Calculated properties

Task: estimate the rev-vdW-DF2 result for the surface reaction MoCl* + H* = Mo* + HCl* on the (111) facet of Mo (remark: freeing the products takes more than this barrier; the saddle is mainly another motion than the bond's breaking; a reactant or product has no intact minimum).
Answer: Mo-Cl distance in the transition state (breaking bond) 4.01 Å, Cl-H distance in the transition state (forming bond) 1.31 Å, magnitude of the transition state's imaginary frequency (rigid slab) 157 cm-1, net Bader charge on the adsorbate in the transition state -0.22 e and zero-point correction to the forward barrier 0.00 eV

Task: estimate the rev-vdW-DF2 result for surface decomposition of MoCl$_3$* to MoCl$_2$* + Cl* on the Si termination of tetragonal-phase MoSi$_2$(112).
Answer: Mo-Cl distance in the transition state (breaking bond) 2.80 Å, magnitude of the transition state's imaginary frequency (rigid slab) 82 cm-1, net Bader charge on the adsorbate in the transition state -1.46 e and zero-point correction to the forward barrier -0.01 eV